formula & symmetry & system & method & quadrupole coupling eQVzz/h of ²⁷Al [MHz] & net spin on the atom (in its Voronoi cell) [electrons] \\
\hline
α-aluminum(III) oxide & #167 & C$_\text{Al}$–F$_\text{O}$ complex, charge +1, spin 1/2, about C1 symmetry, nucleus: Al with 5 O at 1.83 to 2.13 Å and 1 F at 1.85 Å, 3.17 Å from the atom with the most spin & DD-PBE0 on HSE06 geometries & -6.91 & 0.007 \\
wurtzite AlN & P63mc & Os on Al's site, charge +2, spin 1/2, about Cs symmetry, nucleus: Al with 4 N at 1.87 to 1.95 Å, 3.25 Å from the atom with the most spin, mean of 2 alike & r2SCAN on HSE06 geometries & 5.31 & 0.006 \\